DFT results

crystal & space group & method & mean net atomic charge of Na from Bader analysis [e] & mean net atomic charge of Ca from Bader analysis [e] & mean net atomic charge of Al from Bader analysis [e] & mean net atomic charge of P from Bader analysis [e] & mean net atomic charge of O from Bader analysis [e] \\
\hline
monoclinic Al1 Ca2 Na5 O16 P4 & No. 9 & DFT-r2SCAN & 0.90 & 1.66 & 2.58 & 3.87 & -1.62 \\